Simulation summary

Crystal & Case & Theory & Remark & Result \\
\hline
amorphous Ga-Zn oxide (Ga:Zn = 1:1) & Ga atom (with a share of the trapped electrons; neighbours O at 1.85, 1.86 and 2.13 Å; nearest metal Ga at 2.41 Å; 2.76 Å from the defect) at interstitial H (charge -1; as a hydroxyl; nearest metals Zn at 2.2 Å, Zn at 2.5 Å, Ga at 2.7 Å, Ga at 2.8 Å and Ga at 3.0 Å) & LAK on r2SCAN geometries & such values missed their lab check; a learned potential made the glass; metals trap two of the electrons & NQCC C_Q for Ga-71 35.6 MHz; quadrupolar asymmetry parameter η$_Q$ 0.73 \\
amorphous In-Ga oxide (In:Ga = 1:1) & Ga atom (with a share of the trapped electrons; neighbours O at 1.82, 1.99, 2.01 and 2.09 Å; nearest metal Ga at 2.40 Å; 2.59 Å from the defect) at interstitial H (charge -1; as a hydroxyl; nearest metals Ga at 2.6 Å, In at 2.6 Å, In at 2.6 Å, Ga at 3.1 Å and In at 3.2 Å) & r²SCAN & such values missed their lab check; a learned potential made the glass; it may ionize in a larger cell; metals trap two of the electrons, and in HSE06 such forms are almost never as stable as charge +1; includes a lasting rearrangement of the glass & NQCC C_Q for Ga-71 -22.8 MHz; quadrupolar asymmetry parameter η$_Q$ 0.34 \\
gallium zinc oxide (amorphous, 5 Ga per 1 Zn) & Ga atom (bonded to 5 O; 2.66 Å from the defect) at interstitial H (charge +1; as a hydroxyl; nearest metals Ga at 2.3 Å, Ga at 2.4 Å, Ga at 2.7 Å, Ga at 2.9 Å and Ga at 3.1 Å) & HSE06 on r2SCAN geometries & such values missed their lab check; a learned potential made the glass & NQCC C_Q for Ga-71 -23.5 MHz \\
amorphous mixed oxide of indium, gallium and zinc in the atomic proportions 1:4:1 & Ga atom (with a share of the trapped electrons; neighbours O at 1.88, 1.95 and 1.95 Å; nearest metal In at 3.01 Å; 1.35 Å from the defect) at an O vacancy (charge 0; the missing O was bonded to 1 In and 2 Ga; nearest metals Ga at 1.3 Å, In at 1.9 Å, Ga at 2.0 Å, Zn at 3.3 Å and Ga at 3.4 Å) & LAK on r2SCAN geometries & such values missed their lab check; a learned potential made the glass; the sign means little, as η is near 1 & NQCC C_Q for Ga-71 -18.6 MHz; quadrupolar asymmetry parameter η$_Q$ 0.90 \\
amorphous mixed oxide of indium, gallium and zinc in the atomic proportions 4:2:3 & Ga atom (bonded to 4 O; 3.40 Å from the defect) at an O vacancy (charge 0; the missing O was bonded to 2 In and 2 Zn; nearest metals Zn at 1.8 Å, In at 1.9 Å, Zn at 2.1 Å, In at 2.4 Å and Ga at 3.4 Å) & HSE06 on r2SCAN geometries & such values missed their lab check; a learned potential made the glass & NQCC C_Q for Ga-71 15.8 MHz \\
gallium zinc oxide (amorphous, 2 Ga per 1 Zn) & Ga atom (neighbours O at 1.87, 1.90, 1.92, 1.95 and 2.09 Å; nearest metal Ga at 2.94 Å; 2.3 Å from the defect) at interstitial H (charge +1; as a hydroxyl; nearest metals Ga at 2.3 Å, Zn at 2.5 Å, Zn at 2.5 Å, Ga at 2.9 Å and Ga at 3.1 Å) & HSE06 on r2SCAN geometries & such values missed their lab check; a learned potential made the glass & NQCC C_Q for Ga-71 33.6 MHz; quadrupolar asymmetry parameter η$_Q$ 0.43 \\
indium gallium oxide (amorphous, 1 In per 5 Ga) & Ga atom (bonded to 5 O; to 6 O without the defect; 2.77 Å from the defect) at an O vacancy holding two H (charge +2; as one H on metal and a hydroxyl; the missing O was bonded to 3 Ga; nearest metals Ga at 1.9 Å, Ga at 1.9 Å, Ga at 3.1 Å, Ga at 3.8 Å and Ga at 3.9 Å) & r²SCAN & such values missed their lab check; a learned potential made the glass & NQCC C_Q for Ga-71 -15.5 MHz; quadrupolar asymmetry parameter η$_Q$ 0.12 \\
indium gallium oxide (amorphous, 1 In per 2 Ga) & Ga atom (bonded to 5 O at 1.87 to 2.12 Å) (the higher in coupling of 2 such), defect-free quenched configuration #3 & HSE06 on r2SCAN geometries & such values missed their lab check; a learned potential made the glass & NQCC C_Q for Ga-71 -13.0 MHz \\
amorphous mixed oxide of indium, gallium and zinc in the atomic proportions 3:2:1 & Ga atom (bonded to 4 O; 2.63 Å from the defect) at interstitial H (charge -1; as a hydroxyl; nearest metals Ga at 2.5 Å, Ga at 2.6 Å, Ga at 2.6 Å, In at 2.8 Å and In at 2.8 Å) & r²SCAN & such values missed their lab check; a learned potential made the glass; it may ionize in a larger cell; metals trap two of the electrons, and in HSE06 such forms are almost never as stable as charge +1; includes a lasting rearrangement of the glass & NQCC C_Q for Ga-71 -18.4 MHz; quadrupolar asymmetry parameter η$_Q$ 0.54 \\
amorphous In-Ga-Zn oxide (In:Ga:Zn = 3:1:2) & Ga atom (bonded to 4 O; 3.87 Å from the defect) at interstitial H (charge -1; as H on metal; nearest metals Zn at 1.6 Å, Zn at 1.8 Å, Zn at 3.0 Å, Zn at 3.6 Å and Ga at 3.7 Å) & LAK on r2SCAN geometries & such values missed their lab check; a learned potential made the glass; usually not the lowest form at this charge; includes a lasting rearrangement of the glass & NQCC C_Q for Ga-71 19.1 MHz \\
non-crystalline Ga$_2$O$_3$ & Ga atom (bonded to 5 O at 1.86 to 2.01 Å), defect-free quenched configuration #8 & HSE06 on r2SCAN geometries & such values missed their lab check; a learned potential made the glass & NQCC C_Q for Ga-71 11.0 MHz \\
amorphous mixed oxide of indium, gallium and zinc in the atomic proportions 1:3:2 & Ga atom (bonded to 5 O; 3.41 Å from the defect) at an O vacancy holding one H (charge +1; as H on metal; the missing O was bonded to 1 Ga and 3 Zn; nearest metals Zn at 1.9 Å, Zn at 1.9 Å, Ga at 2.4 Å, Zn at 3.0 Å and Ga at 3.4 Å) & LAK on r2SCAN geometries & such values missed their lab check; a learned potential made the glass & NQCC C_Q for Ga-71 -8.7 MHz \\
gallium zinc oxide (amorphous, 1 Ga per 2 Zn) & Ga atom (neighbours O at 1.82, 1.86 and 1.90 Å; H at 1.58 Å; nearest metal Ga at 2.96 Å; 1.58 Å from the defect) at an O vacancy holding one H (charge +1; as H on metal; the missing O was bonded to 1 Ga and 2 Zn; nearest metals Ga at 1.7 Å, Zn at 2.0 Å, Zn at 2.1 Å, Ga at 3.0 Å and Zn at 3.4 Å) & HSE06 on r2SCAN geometries & such values missed their lab check; a learned potential made the glass & NQCC C_Q for Ga-71 -17.3 MHz; quadrupolar asymmetry parameter η$_Q$ 0.89 \\
amorphous In-Ga-Zn oxide (In:Ga:Zn = 2:3:1) & Ga atom (bonded to 5 O at 1.90 to 2.06 Å), defect-free, quenched sample 6 & HSE06 on r2SCAN geometries & such values missed their lab check; a learned potential made the glass & NQCC C_Q for Ga-71 13.0 MHz \\
amorphous In-Ga-Zn oxide (In:Ga:Zn = 1:3:6) & Ga atom (bonded to 5 O; 2.12 Å from the defect) at an O vacancy (charge 0; the missing O was bonded to 1 Ga and 3 Zn; nearest metals Zn at 1.7 Å, Zn at 1.7 Å, Zn at 1.9 Å, Ga at 2.1 Å and Ga at 3.3 Å) & r²SCAN & such values missed their lab check; a learned potential made the glass & NQCC C_Q for Ga-71 17.6 MHz; quadrupolar asymmetry parameter η$_Q$ 0.51 \\
amorphous In-Ga-Zn oxide (In:Ga:Zn = 1:2:1) & Ga atom (neighbours O at 1.90, 1.91, 1.94 and 2.12 Å; H at 1.58 Å; nearest metal Zn at 2.90 Å; 1.58 Å from the defect) at an O vacancy with one H 3.5 Å away (charge -1; as H on metal; the missing O was bonded to 1 In and 2 Ga; the metals nearest to the vacant site are In at 1.5 Å, Ga at 1.7 Å, In at 2.6 Å, Ga at 2.9 Å and Ga at 3.2 Å) & HSE06 on r2SCAN geometries & such values missed their lab check; a learned potential made the glass; metals trap two of the electrons, and in HSE06 such forms are almost never as stable as charge +1 & NQCC C_Q for Ga-71 -17.8 MHz; quadrupolar asymmetry parameter η$_Q$ 0.38 \\
indium gallium oxide (amorphous, 2 In per 1 Ga) & Ga atom (bonded to 5 O at 1.84 to 2.22 Å), defect-free quenched configuration #6 & HSE06 on r2SCAN geometries & such values missed their lab check; a learned potential made the glass & NQCC C_Q for Ga-71 -26.4 MHz \\
amorphous mixed oxide of indium, gallium and zinc in the atomic proportions 2:1:2 & Ga atom (bonded to 4 O; 3.52 Å from the defect) at an O vacancy holding two H (charge +2; as one H on metal and a hydroxyl; the missing O was bonded to 2 In and 1 Zn; nearest metals In at 1.8 Å, Zn at 2.5 Å, Zn at 2.7 Å, In at 2.8 Å and Zn at 3.2 Å) & r²SCAN & such values missed their lab check; a learned potential made the glass; the structure isn't a minimum in HSE06; includes a lasting rearrangement of the glass & NQCC C_Q for Ga-71 14.7 MHz; quadrupolar asymmetry parameter η$_Q$ 0.15 \\
amorphous mixed oxide of indium, gallium and zinc in the atomic proportions 1:1:2 & Ga atom (neighbours O at 1.86, 1.93, 2.01 and 2.02 Å; H at 1.64 Å; nearest metal Zn at 3.11 Å; 1.64 Å from the defect) at interstitial H (charge -1; as H on metal; nearest metals Ga at 1.6 Å, In at 2.2 Å, Zn at 2.6 Å, Zn at 2.7 Å and Ga at 3.6 Å) & r²SCAN & such values missed their lab check; a learned potential made the glass; usually not the lowest form at this charge; includes a lasting rearrangement of the glass & NQCC C_Q for Ga-71 -16.4 MHz; quadrupolar asymmetry parameter η$_Q$ 0.46 \\
amorphous In-Ga-Zn oxide (In:Ga:Zn = 2:1:3) & Ga atom (neighbours O at 1.85, 1.93, 1.94 and 2.05 Å; H at 1.65 Å; nearest metal Zn at 2.70 Å; 1.65 Å from the defect) at interstitial H (charge -1; as H on metal; nearest metals Ga at 1.6 Å, In at 1.9 Å, Zn at 2.7 Å, Zn at 3.0 Å and Ga at 3.2 Å) & LAK on r2SCAN geometries & such values missed their lab check; a learned potential made the glass; usually not the lowest form at this charge; the sign means little, as η is near 1 & NQCC C_Q for Ga-71 -12.8 MHz; quadrupolar asymmetry parameter η$_Q$ 0.95 \\
indium gallium oxide (amorphous, 3 In per 1 Ga) & Ga atom (bonded to 4 O; 3.50 Å from the defect) at interstitial H (charge -1; as a hydroxyl; nearest metals Ga at 2.3 Å, In at 2.6 Å, In at 2.8 Å, Ga at 3.0 Å and In at 3.3 Å) & HSE06 on r2SCAN geometries & such values missed their lab check; a learned potential made the glass; the structure isn't a minimum in HSE06; it may ionize in a larger cell; metals trap two of the electrons, and in HSE06 such forms are almost never as stable as charge +1; includes a lasting rearrangement of the glass & NQCC C_Q for Ga-71 -11.9 MHz \\